formula; symmetry; system; method; remark; result
F1 N1 Sr2 (001) surface; Fd-3m, cubic; film thickness 10.6 Å; vdW-DF2; -; E_vac − E_VBM 3.02 eV
Hf1 Te4 (110) surface; P4/mcc, tetragonal; film thickness 13.8 Å; PET-OMat-S (machine-learned potential); -; specific surface energy 0.14 J/m²
Cu1 Fe2 Hf3 (110) surface; P4/mmm, tetragonal; film thickness 4.4 Å; DFT-PBEsol; -; specific surface energy 1.96 J/m²
Ba3LaTi4O12; P4/mmm; neutral Ba vacancy (site 1 of 3), 40-atom cell; DFT-PBEsol; -; "average nearest-neighbor outward relaxation at the defect site 0.060 Å; maximum host-atom displacement 0.145 Å"
Au1 Co1 In1; P3m1, trigonal; -; DFT-HSE06; doubtful: it includes the strain energy of another functional's geometry; ΔEf -0.05 eV/atom
Ag2 I4 Zn1; Pmn2_1, orthorhombic; iron-for-zinc substitution, 1 of 4 replaced; MS-PBEl; doubtful: it includes the strain energy of another functional's geometry; substitution energy E_sub 1.00 eV
Ba2 Ga3 Ge1 Zn4; C222, orthorhombic; cadmium-for-gallium substitution (5-fold site), 1 of 9 replaced; PET-OMAD-S (machine-learned potential); -; substitution energy E_sub 0.32 eV
C1 La3 Sb1 (10-10) surface; P6_3/mmc, hexagonal; film thickness 18.1 Å; DFT-HSE06; -; electron work function 3.00 eV
NbW; Fd-3m; (111) surface, 7.4 Å film; PBEsol+SOC; -; electron work function 3.54 eV
Al2 Cu1 Li1 Se4; I-42m, tetragonal; neutral copper vacancy, supercell size: 32 atoms, reference: pure elements; DFT-PBEsol; doubtful; formation energy 0.79 eV
Au3 Ba1 Bi3; P6_3/m, hexagonal; -; WC; -; density of states within about 0.4 eV of the Fermi energy 0.374 states/eV per atom
C6 Ti3 V1 Zr2; P4/mmm, tetragonal; tantalum-for-titanium substitution (site 2 of 2), 1 of 12 replaced; DFT-r2SCAN; -; "unit-cell parameter a 3.162 Å; unit cell dimension c 13.26 Å; ⟨dNN⟩ (dopant site, 6-fold coordination) 2.242 Å; ΔV/V (per-atom volumes) 0.315 %"
Mo3S5Te; Cm; -; HISS; -; calculated energy gap 1.55 eV
Ga1 In7 Se8; -; free-standing 2D crystal; DFT-HSE06; doubtful; E_vac − E_VBM 6.40 eV
Br2 Co1; P-3m1, trigonal; free-standing 2D crystal, thickness of 2 layers; vdW-DF-cx+U+SOC; -; magnetization M 1.00 μB per atom
Cu1 Se4 Ta4 Te4; I-4m2, tetragonal; neutral boron interstitial, supercell size: 26 atoms, reference: pure elements; r²SCAN+D3(BJ)-ATM+SOC; doubtful: it includes the strain energy of another functional's geometry; formation energy 1.46 eV
ilmenite-type MgSiO3; -; hydrogen-for-oxygen substitution, 1 of 42 replaced; DFT-PBEsol; doubtful: the cell isn't fully relaxed; substitution energy E_sub 7.30 eV
ZnN6; P1; neutral Ag interstitial, 28-atom cell; M06-SX; -; "calculated maximum gap around the Fermi energy 1.937 eV; calculated E_gap (HOMO-LUMO) 1.559 eV; total spin moment per cell 1 μ_B; maximum spin magnetic moment on a single atom 0.196 μ_B"
Mo1 Pd2 Pt2 W1; Pmm2, orthorhombic; -; mBEEF; doubtful: it includes the strain energy of another functional's geometry; enthalpy of mixing ΔH_mix from the Pmmn end members MoWPt4 and MoWPd4 -24.37 meV atom⁻¹
A15 Mo3Ir; -; bismuth-for-molybdenum substitution, 1 of 24 replaced; r²SCAN+SOC; doubtful: it includes the strain energy of another functional's geometry; substitution energy E_sub 2.93 eV
Bi1 Hf1 Ti1 (001) surface; Pnma, orthorhombic; film thickness 9.1 Å; DFT-HSE06; -; density of states within about 0.2 eV of the Fermi energy 0.603 states/eV per atom
Mg2 S3 Te2 Zn3; R3m, rhombohedral; -; PET-OMAD-S (machine-learned potential); -; minimum optical phonon frequency ω_min at the Γ point (imaginary modes negative) 16.73 cm-1
Sb2 Te5; C2/m, monoclinic; -; r²SCAN+D3(BJ); -; ΔEf 0.02 eV/atom
lacunar spinel Nb4GaS8; -; neutral oxygen interstitial, supercell size: 26 atoms, reference: pure elements; DFT-PBEsol; -; formation energy -0.41 eV